Calculations on TaRuSi(010) surface (#62) (film thickness 3.8 Å) with r2SCAN+SOC yield a computed band gap of 0.0 eV. As measured, bulk TaRuSi (oI36, Ima2) has a band gap of 0 eV (a metal, no gap).
Calculations on Cs2MgCrH6 (P-3m1) with GGA-PBEsol yield a volume of 17 Å³/atom.
Calculations on LaRuSn3 (#107) with r2SCAN+SOC yield an energy of formation of -0.5 eV/atom.
Calculations on Sr3Sn4Sb (I4/mcm) with optB88-vdW yield a density of states within about 0.4 eV of the Fermi level of 0.485 states/eV per atom.
With r2SCAN+D3(BJ)-ATM, we obtain for neutral Ga on the Sc site in ScHfCuGa (#216) (32-site supercell) a density of states within about 0.4 eV of the Fermi level of 0.551 states/eV per atom, a spin polarisation near the Fermi level of 3.23 %, a net spin moment of the cell of 5.835 μB and a largest spin moment on one atom of 0.509 μB.
With HSEsol, we obtain for a nanosheet of InSnTe (#166) (thickness of 2 layers) a computed band gap of 0.6 eV.
With GGA-PBEsol, we obtain for BaVO3 (#166) a density of states within about 0.4 eV of the Fermi level of 0.366 states/eV per atom.
Calculations on a neutral Co vacancy in Ru2CoNi3Al6 (P3m1) (48-atom cell, from the pure elements) with r2SCAN+rVV10 yield a defect formation energy of 1.2 eV.